First-principles data

K$_{4}$ZnP$_{2}$ in R$\bar{3}$m
functional: PBEsol
remark: doubtful
average ε$_{∞}$: 4.734
directionally averaged long-wavelength refractive index: 2.176

SrCaCdP$_{2}$ in Cmc2$_{1}$
functional: PBEsol
remark: doubtful
average ε$_{∞}$: 9.740
directionally averaged long-wavelength refractive index: 3.121

Cs$_{2}$CaZn$_{2}$SeS$_{3}$ in Cm
functional: PBEsol
average ε$_{∞}$: 4.914
directionally averaged long-wavelength refractive index: 2.217

SrNiTeO$_{6}$ in P312
functional: PBEsol+U
average ε$_{∞}$: 5.224
directionally averaged long-wavelength refractive index: 2.286

In2SnMoO8 in Cmmm
functional: PBEsol
remark: doubtful
average ε$_{∞}$: 6.024
directionally averaged long-wavelength refractive index: 2.454

CsInBr2 in C2/c
functional: PBEsol
average ε$_{∞}$: 3.841
directionally averaged long-wavelength refractive index: 1.960

Cs2NiBrCl5 in I4mm
functional: EV93
remark: doubtful
average ε$_{∞}$: 3.672
directionally averaged long-wavelength refractive index: 1.916

Rb$_{2}$KNb$_{3}$O$_{9}$ in P3m1
functional: PBEsol
average ε$_{∞}$: 5.412
directionally averaged long-wavelength refractive index: 2.326
signed birefringence (n$_{ε}$ − n$_{ω}$): -0.114